formula & theory & shortest bond from adsorbate C to surface Ru [Å] & longest C-C bond length within the adsorbate [Å] \\
\hline
CHCHCHCHCCHC adsorbate on Ru(10-11) & rev-vdW-DF2 & 2.00 & 1.47 \\